Computed values

Ag at the Σ9 (114)[1-10] symmetric tilt grain boundary in bcc Mo, 1.19 solutes per nm² of boundary; DFT-r2SCAN (remark: this method missed its lab check); E_seg at the most stable site (reference: most stable site in bulk Mo, negative = bound) -1.36 eV